Computed values

LDA predicts that the (101̄1) surface plane of Ti₁₀Sn₇ (space group P3̄1m, No. 162) (8.7 Å film) (remark: doubtful: it includes the strain energy of another functional's geometry) has an E_surf of 1.64 J/m2.
PET-OMat-S+D3(BJ) (machine-learned potential) predicts that the (1 0 0) surface plane of In₃Ga₂P₅ (space group C2, No. 5) (13.5 Å film) has an E_surf of 1.20 J/m2.
r2SCAN predicts that the (112̄0) surface plane of V₃Ru₄Zn (space group R3̄m, No. 166) (8.4 Å film) has a mean NN distance of 2.470 Å, an extent of the slab's atomic coordinates along the surface normal of 6.781 Å and a shortest interatomic distance of 2.392 Å.
r2SCAN gives Ba₃Ga₂ (space group C2/c, No. 15) a mean atomic volume of 37.0 Å³/atom.
PBEsol gives V₃Co₇ (space group C2/m, No. 12) a mean atomic volume of 10.6 Å³/atom.
HSE06 gives a neutral Si vacancy (V_Si) (next to 3 C) in Si₅C₂Sn₃ (space group Cm, No. 8) (30-atom cell) an electronic DOS in a window of about ±0.4 eV centered on the Fermi energy of 0.164 states/eV per atom.
optB86b-vdW gives an In-for-Sn substitution (In_Sn) (site 2 of 3) in ZrMn₆Sn₆ (space group P6/mmm, No. 191) (1 in 18) (remark: doubtful: it includes the strain energy of another functional's geometry) a ΔE_sub of 0.35 eV.
HSE06 predicts that a neutral C vacancy in Nb4V2CN5 (space group P3m1) (48-atom cell, from the pure elements) (remark: doubtful: it includes the strain energy of another functional's geometry) has a defect formation enthalpy ΔHf of 1.56 eV.
r2SCAN predicts that the (010) surface of NbMo5 (space group C2/m) (4.5 Å film) has an E_vac − EF of 4.40 eV.
HISS gives a neutral Ti vacancy (V_Ti) (next to 2 C and 1 N) in Ti₈C₃N₂ (space group C2/m, No. 12) (26-atom cell) an electronic DOS in a window of about ±0.4 eV centered on the Fermi energy of 0.336 states/eV per atom.
vdW-DF2 predicts that the (1 1 0) surface plane of YHfIr₂ (space group P4/mmm, No. 123) (4.5 Å film) has an E_surf of 1.16 J/m2.
r2SCAN-L predicts that MgSn₂ (space group C2/m, No. 12) has an electronic DOS in a window of about ±0.2 eV centered on the Fermi energy of 0.432 states/eV per atom.
LDA gives O substituting for N (next to 6 Mo) in TiMo3N4 (space group P63/mmc) (1 in 16) (remark: doubtful: it includes the strain energy of another functional's geometry) a ΔE_sub of -0.70 eV.
HSE06 predicts that lithium tungsten oxide-IV (space group C2/c, No. 15) has a calculated direct gap Eg,dir of 5.385 eV.
PBEsol gives Y₃Pd₃Ag₂ (space group P6₃/mcm, No. 193) a frequency of the lowest Γ-point optical mode (negative values denote imaginary frequencies) of 33.51 1/cm.
r2SCAN0 gives substitutional vanadium (site 2 of 2) in 4H-germanium (1 in 32) (remark: doubtful: the moment doesn't fit the electron count, so bands are partly filled on this k-mesh) a calculated widest gap in the density of states around EF of 0.800 eV, a calculated HOMO-LUMO energy gap ΔEHL of 0.000 eV, a net spin magnetization integrated over the cell of 2 Bohr magnetons and a largest single-site spin moment (m_max) of 2.125 Bohr magnetons.
HSE06 gives Ru substituting for Bi in Ba2BiTaO6 (space group C2/m) (1 in 4) a lattice parameter along the a axis of 10.41 Å, a length of lattice vector b of 5.971 Å, a cell length c of 6.026 Å, a ⟨dNN⟩ (dopant site, 6-fold coordination) of 2.140 Å and an atomic volume change ΔΩ/Ω0 of -3.072 %.
HSE06 predicts that awaruite (Ni₃Fe) has an electronic DOS in a window of about ±0.4 eV centered on the Fermi energy of 0.262 states/eV per atom, a DOS spin polarization near EF of -13.36 % and a largest single-site spin moment (m_max) of 3.524 Bohr magnetons. Measurements on Ni3Fe (Pm-3m) find an ordered moment of 2.97 μB (Cu3Au type, for Fe, ordered, neutron diffraction).
HSE06 predicts that AgInSeTe (space group Cc, No. 9) has a calculated VBM–CBM gap of 0.97 eV.
HSE06 gives the (010) surface of YBiO4 (space group C2/c) (5.5 Å film) a CBM depth below vacuum of 5.03 eV.
PBEsol gives Pb₃Zn₂S₂Te₃ (space group Cm, No. 8) an arithmetic mean of the Voigt and Reuss shear moduli of 10.53 GPa, an E_VRH of 27.73 GPa, a Poisson's ratio from the Hill-averaged bulk and shear moduli of 0.317, a longitudinal sound velocity vl (polycrystalline) of 2.414 km s⁻¹ and an isotropic aggregate VS of 1.251 km s⁻¹.
PET-OMat-S (machine-learned potential) predicts that the (1 1 0) surface plane of Pb₄SnS₅ (space group I4/m, No. 87) (19.7 Å film) has an E_surf of 0.22 J/m2.
r2SCAN gives the (112̄0) surface plane of NbAuAl (space group P6₃/mmc, No. 194) (4.4 Å film) a mean NN distance of 2.804 Å, an extent of the slab's atomic coordinates along the surface normal of 2.684 Å and a shortest interatomic distance of 2.786 Å.
r2SCAN+D3(BJ)+SOC predicts that the (11-20) surface of In4P3Sb (space group R3m) (10.7 Å film) has an ionization potential of 5.00 eV.